* Cu₄HfSe₄ (P4̄3m, no. 215): HSE06 calculated energy band gap 2.45 eV
* ilmenite-type sodium niobate (R3̄, no. 148): HSE06 calculated energy band gap 5.59 eV [measured: NaNbO3 (Pbcm): band gap 3.48 eV]